Calculated properties

Crystal & Case & Functional & Remark & Result \\
\hline
formation of 2 NH$_2$* from N$_2$H$_4$* on Ru(10$\bar{1}$5) at a precoverage of 8.9 NH nm⁻² & simulation cell of 1.35 nm² in the surface plane & harmonic transition-state theory on r2SCAN+rVV10//rev-vdW-DF2 & the same calculation in rev-vdW-DF2 missed its lab check on clean surfaces' barriers; the layer rearranges into a higher form than its reference, and a lower one may exist & log10 of the forward rate coefficient in s⁻¹ at 200 °C 5.8; log10 of the forward rate coefficient in s⁻¹ at 300 °C 7.0; log10 of the forward rate coefficient in s⁻¹ at 400 °C 7.9; common logarithm of the rate constant of the back reaction in s⁻¹ per site, at 300 °C and unit coverages -13.8 \\
Rh(acac)(CO)$_2$* → Rh(CH$_3$C(O)CHC(CH$_2$)O)(CO)$_2$* + H* on Rh(211) with 4.5 preadsorbed Si atoms per nm² & 1.78 nm² cell, acac: acetylacetonate & harmonic transition-state theory on r2SCAN+rVV10//rev-vdW-DF2 & the same calculation in rev-vdW-DF2 missed its lab check on clean surfaces' barriers; the slab's lower magnetic state isn't used; may be too fast, as any rise to the separated fragments isn't counted & log10 of the forward rate coefficient in s⁻¹ at 200 °C 7.3; log10 of the forward rate coefficient in s⁻¹ at 300 °C 8.2; log10 of the forward rate coefficient in s⁻¹ at 400 °C 8.9; log10 of the reaction probability per gas-surface collision at 300 °C 0.0 \\